Formula  Case  Functional  Remark  Weakest principal silicon-29 hyperfine coupling [MHz]  ²⁹Si A-tensor principal component of second-largest magnitude [MHz]  ²⁹Si A-tensor eigenvalue of greatest magnitude [MHz]
silicon  Nbᵢ center, charge +2, spin 3/2, about Td symmetry, nucleus: Si with 4 Si at 2.36 Å, 9.73 Å from the atom with the most spin, mean of 12 alike  HSE06 hybrid DFT  sensitive to the k-mesh; the isotropic part lacks core polarization  -0.59  -0.60  -0.92